Calculated properties

crystal	symmetry	system	method	remark	result
wurtzite gallium nitride	P6₃mc, #186	pair made of a gallium vacancy defect and an indium atom occupying a gallium lattice site, charge -2, spin 1/2, about Cs symmetry, nucleus: Ga with 4 N at 1.94 to 1.95 Å, 4.4 Å from the atom with the most spin, mean of 2 alike	DFT-HSE06	-	⁶⁹Ga quadrupolar coupling constant C_Q 2.47 MHz; η 0.45; Voronoi atomic spin population ρ 0.001 electrons; integrated p spin density inside the atomic PAW sphere 0.001 electrons; d contribution to the site's PAW-sphere spin magnetisation 0.001 electrons
beta-gallium(III) oxide	-	pair made of an oxygen vacancy defect and a sulfur atom occupying an oxygen lattice site, charge +1, spin 1/2, on the O site with 3 Ga at a mean 1.91 Å and the O site with 3 Ga at a mean 1.91 Å, about C1 symmetry, nucleus: Ga with 5 O at 1.90 to 2.05 Å, 3.43 Å from the atom with the most spin	DFT-HSE06	this charge is never the stable one	⁶⁹Ga quadrupolar coupling constant C_Q 27.6 MHz; η 0.50; Voronoi atomic spin population ρ 0.106 electrons; PAW-sphere s spin population of the atom 0.011 electrons; integrated p spin density inside the atomic PAW sphere 0.015 electrons; d contribution to the site's PAW-sphere spin magnetisation 0.007 electrons